Calculations on PbGeSi₁₄ [No. 111] with GFN1-xTB (tight binding) yield a Hill shear modulus of 38.73 GPa, a VRH Young's modulus of 99.45 GPa, a single-crystal elastic constant C11 of 114.7 GPa, a single-crystal elastic constant C12 of 57.33 GPa, a single-crystal elastic constant C13 of 57.58 GPa and a single-crystal elastic constant C33 of 115.9 GPa.
With DFT (PBEsol), we obtain for ReBaO₃ [No. 186] a density of electronic states g(E) within roughly 0.2 eV on either side of the Fermi level of 0.471 states/eV per atom.
Calculations on Ni₃Ga [No. 221] with DFT (PBEsol) yield an atomic volume of 11.0 A^3/atom.
Calculations on ZnFeCr4S8 [F-43m] with DFT (PBE) (remark: not the ground state) yield an atomic volume of 18.1 A^3/atom.